H solute at the Σ13(510)[001] symmetric tilt grain boundary of fcc Cu, 1.02 solute atoms per nm² | PBEsol (remark: the same calculation in r2SCAN missed its lab check) | segregation energy from its most stable site in bulk Cu (negative if bound) (most stable site) -0.28 eV